Calculated properties

Task: estimate the r2SCAN, Reuss's bound at 300 K result for Fe5 Ga3 Ge2 (Cmcm).
Answer: Reuss bulk modulus at 300 K by r2SCAN 114.3 GPa

Q: What does r2SCAN+rVV10 give for Ag1 Ga1 S1 Se1 (Cc)?
A: The lattice thermal conductivity in its best direction at 300 K by the Boltzmann equation in r2SCAN is 0.69 W/(m K).

Q: What does anisotropic Eliashberg theory in r2SCAN give for As1 S2 Sc3 (Immm)?
A: The superconducting temperature by anisotropic Eliashberg theory in r2SCAN, with any correction for spin-orbit coupling is 0.7 K.

Task: estimate the r2SCAN result for the Ca3 O1 Zn1 (100) surface (Imma).
Answer: surface energy 0.72 J/m²

Task: estimate the Boltzmann equation in PET-MAD, on a structure that the potential relaxed and DFT didn't result for MgIn2O4 (magnesium indium oxide) (Fd-3m) (temperature: 300, grain: 50).
Answer: mean lattice thermal conductivity at 300 K by the Boltzmann equation in a learned potential 24.49 W/(m K), lattice thermal conductivity in its best direction at 300 K by the Boltzmann equation in a learned potential 24.49 W/(m K), lattice thermal conductivity in its worst direction at 300 K by the Boltzmann equation in a learned potential 24.49 W/(m K), ratio of the best direction's lattice thermal conductivity to the worst's at 300 K by the Boltzmann equation in a learned potential 1.00, mean lattice thermal conductivity with one isotope of each element at 300 K by the Boltzmann equation in a learned potential 24.60 W/(m K) and mean width of the phonons, as a share of their frequency, at 300 K by the Boltzmann equation in a learned potential 1.21 %

Task: estimate the HSE06 result for Si1 Sn1 Te2 (Pm).
Answer: calculated least direct gap 0.40 eV

Q: What does r2SCAN give for Ge2 O1 Sc2 Sr2 (I4/mmm)?
A: The free path beyond which half of the heat is carried at 300 K by the Boltzmann equation in r2SCAN is 35.8 nm and the share of the heat-carrying phonons' scattering that is by four-phonon collisions at 300 K by the Boltzmann equation in r2SCAN is 7.5 %.

Task: estimate the r2SCAN result for Ga2 Ge1 N4 Zn1 (I-42m).
Answer: volume 11.4 Å³ per atom

Q: What does r2SCAN+rVV10 give for the Au1 In3 Zr4 (103) surface (P4/mmm)?
A: The work function is 4.13 eV.

Q: What does an optimally tuned hybrid (PBE-based) give for wolframite indium niobate?
A: The tuned share of exact exchange at short range is 22.2 % and the spread of the Wannier function that it's tuned on is 1.15 Å².

Task: estimate the r2SCAN result for the (10-10) surface of ZrMn6Ga2Sn4 (P6/mmm).
Answer: surface energy 1.03 J/m²

Task: estimate the Boltzmann equation in r2SCAN result for La1 Mn1 O6 Sb1 Sr1 (Pc).
Answer: share of the lattice thermal conductivity that is tunnelling between modes at 300 K by the Boltzmann equation in r2SCAN 11.29 % and mean width of the phonons, as a share of their frequency, in r2SCAN at 300 K 2.8 %

Task: estimate the r2SCAN result for Ge1 In2 Na2 S6 (Cc).
Answer: density 3.17 g/cm³, energy above competing phases -11 meV/atom and cohesive energy 3.52 eV/atom
As measured, Ge1 In2 Na2 S6 (Cc) has a density of 3.256 g/cm³ (monoclinic, from X-ray cell).

Q: What does HSE06 give for AgGeON (Pmc21)?
A: The net moment is 0.00 μB per atom.

Q: What does HSE06 give for Bi2 O2 S3 Sr2 (C2/m)?
A: The highest vibration at Γ, without the longitudinal shift, in HSE06 is 591 cm⁻¹, the scattering efficiency of the strongest Raman line above 50 cm⁻¹ in HSE06 is 2402.8 10⁻⁹ per cm and steradian, the scattering efficiency of all the Raman lines above 50 cm⁻¹, longitudinal ones aside, in HSE06 is 6887.9 10⁻⁹ per cm and steradian, the share of the strongest Raman line in the spectrum's area, in HSE06 is 35 % and the frequency of the strongest Raman line in HSE06 is 255 cm⁻¹.

Task: estimate the Boltzmann equation in r2SCAN result for La2 Se4 Sr1 (I-42d).
Answer: share of the lattice thermal conductivity that is tunnelling between modes at 300 K by the Boltzmann equation in r2SCAN 14.91 %, ratio of the best direction's lattice thermal conductivity to the worst's at 300 K by the Boltzmann equation in r2SCAN 1.01, lattice thermal conductivity in its worst direction at 300 K by the Boltzmann equation in r2SCAN 1.43 W/(m K), mean width of the phonons, as a share of their frequency, at 300 K by the Boltzmann equation in r2SCAN 1.65 % and mean lattice thermal conductivity in r2SCAN at 300 K 1.44 W/(m K)

Task: estimate the r2SCAN result for Ni2 Pt1 Y6 (Immm).
Answer: net moment 0.00 μB per atom

Task: estimate the Boltzmann equation in r2SCAN result for In2 P1 Sb1 (I-42d).
Answer: share of the lattice thermal conductivity that is tunnelling between modes at 300 K by the Boltzmann equation in r2SCAN 0.78 %, ratio of the best direction's lattice thermal conductivity to the worst's at 300 K by the Boltzmann equation in r2SCAN 1.04, lattice thermal conductivity in its worst direction at 300 K by the Boltzmann equation in r2SCAN 13.51 W/(m K), mean width of the phonons, as a share of their frequency, at 300 K by the Boltzmann equation in r2SCAN 0.61 % and mean lattice thermal conductivity at 300 K by the Boltzmann equation in r2SCAN 13.90 W/(m K)

Task: estimate the r2SCAN result for the Nb2 O9 Sr4 (0001) surface (P-3c1).
Answer: surface energy 0.62 J/m²

Task: estimate the r2SCAN result for Er1 Pm3 (P63/mmc).
Answer: shear modulus 21 GPa and Young's modulus 54 GPa

Task: estimate the Meep, on r2SCAN+U with the gap of HSE06 result for Ca1 Mo2 O4 (Fd-3m).
Answer: wire-grid extinction ratio at 365 nm 0.5 dB and wire-grid transmittance at 365 nm 95 %

Q: What does Meep, on r2SCAN give for B20 cobalt monosilicide (P213)?
A: The wire-grid extinction ratio at 365 nm is 24.6 dB and the wire-grid transmittance at 365 nm is 67 %.

Q: What does r2SCAN's bands fitted to HSE06's (with spin-orbit coupling) give for Zn5In2S8 (I-4m2)?
A: The band gap of the bands used, in HSE06 with spin-orbit coupling is 2.62 eV.

Task: estimate the TASK result for AgMg2GaS4 (Pmn21).
Answer: calculated excess of the least direct gap over the band gap in TASK 0.01 eV